First-principles data

1. MoTa4 in #166, ε_[11-20] = +1.5%, uniaxial: DFT-HSE06 calculated band gap E_g 0.00 eV
2. BCK in #194: HSEsol calculated band gap E_g 1.02 eV
3. CHf3N3Zr in #156: DFT-PBEsol calculated band gap E_g 0.00 eV
4. Cu2CrS4 in P-42m: DFT-HSE06 calculated band gap E_g 1.13 eV